crystal & space group & system & theory & computed band gap [eV] \\
\hline
orthorhombic Cd3S2Te (1 0 0) surface & Imm2 & 6.4 Å thick film & HISS+SOC & 2.83 \\